Simulation summary

- Ba$_2$HfSe$_4$ (I4/mmm): r2SCAN+rVV10 enthalpy of formation -2.04 eV per atom
- chalcopyrite lithium indium telluride (I$\bar{4}$2d): DFT-r2SCAN optical dielectric constant 6.45
- KBa$_2$BiO (P4/mmm): r2SCAN+rVV10 enthalpy of formation -1.70 eV per atom
- RbMoOCl$_5$ (Imm2): r2SCAN+rVV10 density ρ 2.72 g/cm³, energy relative to the most stable decomposition products 44 meV per atom, E$_{coh}$ 3.56 eV per atom
- MgInS$_2$Br (R$\bar{3}$m): optB86b-vdW calculated band gap 1.62 eV
- Zr$_7$F$_{26}$ (Ibam): DFT-r2SCAN calculated smallest direct gap 0.23 eV
- AsPSe$_3$ (P3), gap: HSE06, wavelength: 589, thickness: 50: r2SCAN with independent particles and HSE06's gap, where absorption reaches 1 per μm (remark: by direct transitions alone, 0.13 eV above the indirect gap) photon energy at which the absorption coefficient reaches 1 μm⁻¹ 1.69 eV
- Tl$_2$Ag$_2$ThTe$_4$ (C2/m): r2SCAN+rVV10 bulk modulus B 36 GPa, shear modulus 17 GPa, E-modulus 43 GPa
- PbSn(AsO4)2 (C2/m): DFT-HSE06 calculated smallest direct gap 4.76 eV
- LaRh$_3$C (Pm$\bar{3}$m): DFT-r2SCAN density ρ 10.06 g/cm³, energy relative to the most stable decomposition products 29 meV per atom, E$_{coh}$ 5.99 eV per atom, electronic density of states at the Fermi level N(E$_F$) 0.17 per eV per atom
- Ca$_2$CoRhH$_6$ (Fm$\bar{3}$m): phonons alone in r2SCAN, at 300 K r2SCAN electron mean free path at 300 K 37.5 nm
- 6H hexagonal perovskite Ba$_3$SrTa$_2$O$_9$, gap: G0W0: the Bethe-Salpeter equation (on r2SCAN's bands, from G0W0's gap) calculated excitation energy of the lowest bright exciton (using the G0W0 quasiparticle gap) 5.32 eV
- LuBi2O4Cl (P4/mmm): r2SCAN+rVV10 density ρ 8.92 g/cm³, energy relative to the most stable decomposition products -66 meV per atom, E$_{coh}$ 5.08 eV per atom
- calcium hexafluorozirconate (P4$_2$/m): DFT-PBEsol enthalpy of formation -3.84 eV per atom
- CaTcH$_8$ (I4mm): DFT-r2SCAN maximum local magnetic moment 0.28 μ_B, saturation magnetization 0.00 T, magnetic energy difference ΔE = E$_{other}$ − E$_{FM}$ (lowest-energy other order) -16 meV per magnetic atom
- Cu$_2$BeTiSe$_4$ (P$\bar{4}$2m), temperature: 300: Boltzmann equation in PET-MAD, on a structure that the potential relaxed and DFT didn't wave-like tunneling fraction of κ$_L$ at 300 K from the Boltzmann transport equation with a machine learning potential 1 %, Γ$_{4ph}$/Γ$_{total}$ of heat-carrying modes (300 K, BTE, ML potential) 12 %, thermal-conductivity-weighted median phonon mean free path at 300 K from the BTE with a machine-learning interatomic potential 79.3 nm